DFT results

compound & method & Ta-C internuclear distance to the outgoing ligand in the undissociated reactant [Å] & total Wiberg-Mayer bond order to the leaving ligand & compliance-based force constant of the bond that breaks [N/m] & q_Bader(leaving ligand) in the reactant [e] & electronic dissociation energy to frozen fragments [kJ/mol] \\
\hline
gas-phase reaction TaEt2 → TaEt + Et & PBE0-D3(BJ) & 2.020 & 1.05 & 191 & -0.51 & 353 \\